Calculations on an isolated tantalum adatom on the (100) surface of copper subjected to 3% tensile biaxial strain with r²SCAN+rVV10 (remark: not checked against measurements; the adatom is metastable, as it's lower once it enters or rearranges the surface; functionals disagree on its spin) yield a lowest hopping diffusion barrier of 0.706 eV and an energy barrier for the exchange mechanism with a surface atom of 0.232 eV. Calculations on a lone Mo adatom on two epitaxial Pd monolayers strained to the in-plane lattice of the underlying W(110) with DFT-PBEsol (remark: not checked against measurements; a lower site may have been missed; the adatom is metastable, as it's lower once it enters or rearranges the surface; it may sink or react before it hops; probably depends on the cell's size; the added element's arrangement is assumed) yield a lowest hopping diffusion barrier of 0.538 eV.